Simulation summary

Compound & Space group & Case & Theory & Remark & Result \\
\hline
barium strontium titanium oxide (Ba2SrTi3O9) & Cmmm & biaxially strained by +1.5% in the (001) plane & PBEsol & - & energy relative to the unstrained cell 5.811 meV/atom; mean in-plane stress, positive in tension 5.006 GPa \\
ordered Sn0.5Si0.5O2 & Cmmm & -3% (001) biaxial strain, out-of-plane dimension fixed & rigid-ion Morse (force field) & - & energy relative to the unstrained cell 37.84 meV/atom; mean in-plane stress, positive in tension -21.51 GPa \\
CoCu2Al & Immm & +1.5% biaxial strain in the (001) plane, other dimensions held & PBEsol & doubtful & energy relative to the unstrained cell 6.416 meV/atom \\
Y2C2IBr & - & sheet, -1.5% uniaxial strain in its plane, at right angles to a shortest lattice vector & PBE & - & energy relative to the unstrained cell 1.185 meV/atom; uniaxial stress, positive in tension -0.837 N/m \\
ordered In0.5Ga0.5P & P3m1 & biaxially strained by -1.5% in the (10-10) plane & MACE-MPA-0 (machine-learned potential) & - & energy relative to the unstrained cell 4.442 meV/atom; mean in-plane stress, positive in tension -2.017 GPa \\
zinc telluride (ZnTe) & - & uniaxial strain ∥ [001]: +0.8% & RPBE & - & energy relative to the unstrained cell 0.226 meV/atom; uniaxial stress, positive in tension 0.310 GPa \\
In7P4As3 & Cm & +2.4% (001) biaxial strain, out-of-plane dimension fixed & PBEsol & - & energy relative to the unstrained cell 12.14 meV/atom; mean in-plane stress, positive in tension 3.180 GPa \\
HfZr5N6 & P-6m2 & +1% biaxial strain in the (10-10) plane & PET-OMat-S (machine-learned potential) & - & energy relative to the unstrained cell 3.506 meV/atom; mean in-plane stress, positive in tension 4.708 GPa \\
indium gallium aluminum phosphide (In3Ga2AlP6) & P3m1 & +2.4% (0001) biaxial strain, out-of-plane dimension fixed & PBEsol & - & energy relative to the unstrained cell 13.58 meV/atom; mean in-plane stress, positive in tension 3.857 GPa \\
In3P2As & P3m1 & biaxially strained by -1.5% in the (0001) plane & LDA & - & energy relative to the unstrained cell 5.130 meV/atom; mean in-plane stress, positive in tension -2.176 GPa \\
InBN2 & Cm & uniaxial strain ∥ [010]: +3% & MACE-MPA-0 (machine-learned potential) & - & energy relative to the unstrained cell 13.13 meV/atom; uniaxial stress, positive in tension 11.66 GPa \\
calcium magnesium fluoride (Ca3MgF8) & Cmmm & -3% (010) biaxial strain, out-of-plane dimension fixed & PET-MAD-S 1.6+D3(BJ) (machine-learned potential) & - & energy relative to the unstrained cell 17.63 meV/atom; mean in-plane stress, positive in tension -8.052 GPa \\
aluminum nitride (AlN) & - & biaxially strained by +1.5% in the (0001) plane & MEAM (force field) & - & energy relative to the unstrained cell 4.944 meV/atom; mean in-plane stress, positive in tension 4.766 GPa \\
Ag-Cu-Al compound AgCuAl & C2/m & +3% (001) biaxial strain, out-of-plane dimension fixed & PET-OMAD-S (machine-learned potential) & - & energy relative to the unstrained cell 18.86 meV/atom; mean in-plane stress, positive in tension 6.552 GPa \\
barium zirconium tin oxide (Ba2ZrSnO6) & P4/mmm & biaxially strained by +1.5% in the (100) plane & rigid-ion Morse (force field) & - & energy relative to the unstrained cell 6.896 meV/atom; mean in-plane stress, positive in tension 4.929 GPa \\
TiSnS4 & - & sheet, +1.2% biaxial strain in its plane & PBE & - & energy relative to the unstrained cell 2.273 meV/atom; mean in-plane stress, positive in tension 0.925 N/m \\
ordered BaZr0.5Ti0.5O3 & Fm-3m & +1.5% (001) biaxial strain, out-of-plane dimension fixed & rigid-ion Morse (force field) & - & energy relative to the unstrained cell 6.996 meV/atom; mean in-plane stress, positive in tension 5.211 GPa \\
ordered W0.75Mo0.25O3 & Pmm2 & biaxially strained by -1.6% in the (001) plane & MACE-MPA-0 (machine-learned potential) & - & energy relative to the unstrained cell 9.639 meV/atom; mean in-plane stress, positive in tension -6.595 GPa \\
CoWP & Pnma & +3% uniaxial strain along [010], other dimensions held & PBEsol & doubtful & energy relative to the unstrained cell 12.85 meV/atom \\
yttrium copper telluride (YCuTe2) & P3m1 & biaxially strained by +1.2% in the (10-10) plane & PBEsol & - & energy relative to the unstrained cell 2.265 meV/atom; mean in-plane stress, positive in tension 1.139 GPa \\
ordered Sn0.2Si0.3Ge0.5 & I-4m2 & +3% (100) biaxial strain, out-of-plane dimension fixed & WC & - & energy relative to the unstrained cell 19.82 meV/atom; mean in-plane stress, positive in tension 3.967 GPa \\
magnesium cadmium zinc oxide (Mg3CdZn2O6) & Cm & +3% axial strain along [010] at fixed cross-section & PBEsol & - & energy relative to the unstrained cell 5.860 meV/atom; uniaxial stress, positive in tension 5.157 GPa \\
MgCdGeSiO6 & R3 & -3% biaxial strain in the (0001) plane & PBEsol & - & energy relative to the unstrained cell 27.79 meV/atom; mean in-plane stress, positive in tension -14.85 GPa \\
VO2(R) & - & biaxially strained by +2.4% in the (001) plane & SevenNet-0 (machine-learned potential) & - & energy relative to the unstrained cell 4.730 meV/atom; mean in-plane stress, positive in tension 2.655 GPa \\